MoP in P-6m2, #187, hydrogen diffusing interstitially, at the highest saddle for diffusion in three dimensions, H next to 1 P and 2 Mo | r²SCAN | closest H-P contact 1.48 Å | closest H-Mo contact 1.78 Å | separation of the hydrogen atom from the closest ideal H-neighboring phosphorus lattice site 1.20 Å | H jump distance 1.73 Å